First-principles data

BN (space group F-43m, no. 216), carbon on the nitrogen site, charge 0, spin 1/2, about C3v symmetry, nucleus: B with 4 N at 1.56 to 1.58 Å, 4.03 Å from the atom with the most spin, mean of 3 alike
functional: HSE
remark: in a test radical the isotropic part was over 25% off the all-electron value
A(¹¹B) principal value (smallest in magnitude): 1.78 MHz
intermediate-magnitude principal value of A(¹¹B): 2.01 MHz
¹¹B principal hyperfine component Azz (largest in magnitude): 7.28 MHz
part of the ¹¹B hyperfine constant a_iso due to core-electron spin polarization: -1.46 MHz